formula	space group	theory	result
hexagonal Li4BrF3	P-62c	DFT-r2SCAN	mass density 2.34 g/cm3; formation energy with respect to competing phases 83 meV per atom
HfMnAl	Amm2	DFT-r2SCAN	mass density 8.69 g/cm3; formation energy with respect to competing phases 2 meV per atom; cohesion energy 4.78 eV/atom; density of states at the Fermi energy 0.61 per eV per atom
cubic Ba2HfWO6	Fm-3m	DFT-r2SCAN	mass density 8.73 g/cm3; formation energy with respect to competing phases 98 meV per atom; cohesion energy 6.64 eV/atom; density of states at the Fermi energy 0.27 per eV per atom
hexagonal LaHSe	P63/mmc	DFT-PBE	mass density 6.12 g/cm3; formation energy with respect to competing phases -136 meV per atom; cohesion energy 4.56 eV/atom